We ran r2SCAN molecular dynamics on the recoil ejection of SO2 from the surface of O-modified monolayer MoS₂ (5.7 O/nm²) (3.316 eV recoil of SO₂ as a whole along the outward surface normal, 2 S-O and 1 S-Mo bonds to the surface, S 1.18 Å below the highest atom, 1.40 nm² cell, 0 K, single trajectory, departing fragment = kicked atoms plus any ligands still attached, minus any atoms that broke away) (remark: may be off, as the trajectory didn't conserve energy well) and found that its kinetic energy of the departing fragment along the normal (at 18.86 fs) is 1.55 eV, its kinetic energy of the departing fragment along the normal (at 51.03 fs) is 0.67 eV, its kinetic energy of the departing fragment along the normal (at 102.03 fs) is 0.47 eV and its kinetic energy of the departing fragment along the normal (at 153.03 fs) is 0.04 eV.
When the recoil ejection of AlF from the surface of initially clean α-Al₂O₃(0001) after substitution of O by 2 F (5.1 nm⁻²) (7.644 eV recoil of AlF as a whole along the outward surface normal, 2 Al-O and 2 Al-F bonds to the surface, Al 1.15 Å below the highest atom, 1.37 nm² cell, 0 K, single trajectory, departing fragment = kicked atoms plus any ligands still attached, minus any atoms that broke away) is calculated with r2SCAN molecular dynamics (remark: may be off, as the trajectory didn't conserve energy well), the kinetic energy of the departing fragment along the normal (at 231.74 fs) is 0.07 eV.